non-crystalline Ga-Zn oxide of metal composition Ga:Zn = 1:1, Zn atom (bonded to 4 O; 3.50 Å from the defect) at interstitial H (charge -1; as a hydroxyl; nearest metals Zn at 2.5 Å, Ga at 2.6 Å, Zn at 2.6 Å, Zn at 2.6 Å and Zn at 2.6 Å) | LAK on r2SCAN geometries (remark: such values missed their lab check; a learned potential made the glass; it may ionize in a larger cell; metals trap two of the electrons, and in HSE06 such forms are almost never as stable as charge +1; includes a lasting rearrangement of the glass) | ⁶⁷Zn quadrupole coupling C_Q (eQV_zz/h) -25.2 MHz
Si3≡Si• dangling bond near the HfO2/Si(001) interface, 0.6 Å into the Si from interface 1, the upper (001) face of Si against HfO2, total charge 0, reaction: Si-H → bare Si + H in a nearby bond | RPBE + transition-state theory with a kT/h prefactor (remark: one path at one site in one model; the same calculation in HSE06 missed its lab check) | log₁₀ of the forward reaction rate (s⁻¹) including zero-point energy at 125 °C -13.4 | log₁₀ of the forward reaction rate (s⁻¹) including zero-point energy at 400 °C -2.4
gaseous MoO2(NMe2), name: (dimethylamido)dioxomolybdenum | binary-encounter-Bethe (BEB) theory on Hartree-Fock orbitals with an ωB97M-V threshold (remark: not checked against measurements; Hartree-Fock's electronic state may differ from DFT's) | total electron impact ionisation cross-section at 70 eV 13.4 Å² | total electron impact ionisation cross-section at 100 eV 13.5 Å² | total electron impact ionisation cross-section at 200 eV 11.3 Å² | total electron impact ionisation cross-section at 500 eV 6.90 Å² | total electron impact ionisation cross-section at 1000 eV 4.25 Å²
OH-terminated amorphous SiO2 (4.1 OH nm⁻²), reaction O-H* + Ru(chd)(CO)3 → O-Ru(CO)3(chd·H)* (Ru(chd)(CO)3 = tricarbonyl(1,3-cyclohexadiene)ruthenium) at a full inhibitor layer of butylphosphonic acid (bound by BuPO3H2 + OH* → PC4H10O3* + H2O; 3.4 per nm²), less one molecule per cell,, 1.45 nm² of surface per supercell | HSE06-D3(BJ)//r2SCAN+rVV10 (remark: not checked against measurements; one patch of a glass that a learned potential made; the slab has a lower form) | transition-state energy relative to the separated reactants 1.95 eV | barrier height measured from the adsorbed state 2.81 eV | increase in TS energy caused by the inhibitor, relative to the uninhibited surface, each at its best site 2.09 eV | reaction energy from the separated reactants to the adsorbed products 0.69 eV
reaction H2* → 2 H* on Si-terminated tetragonal MoSi2(112) precovered with 16.9 F per nm², slab area 1.24 × 10⁻¹⁴ cm² per cell | optB88-vdW//rev-vdW-DF2 (remark: the same calculation in rev-vdW-DF2 missed its lab check on clean surfaces' barriers; the barrier may be too high, as the path starts above the reactants' lowest state; the surface itself rearranges; the layer rearranges into a higher form than its reference, and a lower one may exist; may include a further rebuilding of the surface; the saddle is mainly another motion than the bond's breaking) | TS energy vs. gas-phase reactant 1.18 eV
α-Al2O3 (R-3c), interstitial Pt, charge 0, atom: Pt with 3 O at 1.91 to 2.37 Å and 4 Al at 2.20 to 2.43 Å, part of the defect | DFT-r2SCAN | ground-state Bader charge of Pt -0.53 e
amorphous InGaZnO4 cooled from the melt at 270 K/ps, H atom (of a hydroxyl; nearest O at 0.982 and 2.33 Å; its O has Ga at 1.93 Å (which has 4 O), Ga at 2.05 Å (5 O), In at 2.57 Å (5 O)) at interstitial H (charge +1; as a hydroxyl; nearest metals Ga at 2.3 Å, Ga at 2.5 Å, In at 3.2 Å, Ga at 3.4 Å and In at 3.5 Å) | DFT-r2SCAN (remark: such values missed their lab check, which had only other elements; a learned potential made the glass; includes a lasting rearrangement of the glass) | C_Q(²H) 0.251 MHz | η_Q 0.07
scission of surface-bound TiH(NH2)Cl into surface-bound TiHCl and NH2 on the N/Ti termination of TiN(100) | r2SCAN+rVV10//rev-vdW-DF2 (remark: the same calculation in rev-vdW-DF2 missed its lab check) | activation energy (E_a) relative to the adsorbed reactant state 1.52 eV